tetragonal LaTiRh2Al [#119] / r2SCAN / La 5d PDOS at EF (states/eV/La atom) 0.99 / La 4f PDOS at EF (states/eV/La atom) 0.11 / Ti 3d PDOS at EF (states/eV/Ti atom) 1.28 / Rh 4d PDOS at EF (states/eV/Rh atom) 0.39 / Al 3p PDOS at EF (states/eV/Al atom) 0.60
Co2NiRh [I-4m2] / r2SCAN / Co 3d PDOS at EF (states/eV/Co atom) 0.72 / Ni 3d PDOS at EF (states/eV/Ni atom) 0.48 / Rh 4d PDOS at EF (states/eV/Rh atom) 0.56
tetragonal Sr2MgAu3Al4 [#115] / r2SCAN / Sr 4d PDOS at EF (states/eV/Sr atom) 0.57 / Au 5d PDOS at EF (states/eV/Au atom) 0.091 / Al 3p PDOS at EF (states/eV/Al atom) 0.60
monoclinic Ce4IrBr5 [#12] / r2SCAN+U / Ce 5d PDOS at EF (states/eV/Ce atom) 0.28 / Ce 4f PDOS at EF (states/eV/Ce atom) 0.036 / Ir 5d PDOS at EF (states/eV/Ir atom) 0.023 / Br 4p PDOS at EF (states/eV/Br atom) 0.010